First-principles data

In2Al4P3Sb3 [P3m1], -3% biaxial strain in the (0001) plane; SG4; V/N: 25 A^3/atom
NiMoF6 [R-3], +2.4% uniaxial strain along [0001]; MACE-MPA-0 (machine-learned potential); V/N: 14 A^3/atom